Compound  Case  Theory  Remark  Et − EV (+2/+1, m-HfO2) [eV]  Et − EV (+1/0, m-HfO2) [eV]  Et − EV (-1/-2, m-HfO2) [eV]
O vacancy with 2 Al in place of 2 Hf beside it near the interface of monoclinic HfO2(001) on amorphous SiO2  interface 1, 0.7 Å deep in the monoclinic HfO2  hybrid DFT (HSE06)  one site in one model; a metastable level; this method missed its lab check  1.39  1.21  4.82